| Compound | Space group | Functional | Highest magnetic moment on any atom [μB] | Magnetisation μ$_{0M}$ [T] | Energetic preference for ferromagnetism over the lowest-lying alternative ordering [meV per magnetic atom] |
|---|---|---|---|---|---|
| Ti$_{2}$VO$_{6}$ | P4$_{2}$/m | r2SCANh | 0.73 | 0.00 | -2 |